WMoS2Se2 (space group Pm); r2SCAN+D3(BJ); cell length a: 5.598 Å; cell length b: 3.234 Å; cell length c: 12.72 Å; calculated density: 7.236 g/cm3; mean nearest-neighbour (NN) spacing: 2.442 Å; cell angle beta (conventional cell): 90.48 °
tetragonal Pd2BaPAs (space group P4/mmm), biaxial ε∥ = +3%, (001) plane; DFT-PBEsol; cell length a: 4.393 Å; calculated density: 7.068 g/cm3; mean nearest-neighbour (NN) spacing: 2.676 Å; shortest As–neighbor distance in the first coordination shell: 2.561 Å; d_max from As to its first coordination shell: 2.634 Å; lattice strain perpendicular to the (001) planes: -2.846 %
orthorhombic NiCo2Rh (space group Pmm2); DFT-PBE; cell length a: 2.596 Å; cell length b: 4.120 Å; cell length c: 4.439 Å; calculated density: 9.774 g/cm3; mean nearest-neighbour (NN) spacing: 2.528 Å
CuPt-ordered GaInSb2 (space group R3m), uniaxial [0001] strain of -1%; DFT-PBE; cell length a: 4.555 Å; cell length c: 22.09 Å; calculated density: 5.372 g/cm3; mean nearest-neighbour (NN) spacing: 2.733 Å; shortest Sb–neighbor distance in the first coordination shell: 2.679 Å; d_max from Sb to its first coordination shell: 2.852 Å